Calculated properties

Compound & Space group & System & Functional & Computed smallest direct gap [eV] \\
\hline
YSi$_2$VO$_8$ & I-4m2, #119 & same cell size and shape as InSi$_2$VO$_8$ & PBEsol0 & 3.031 \\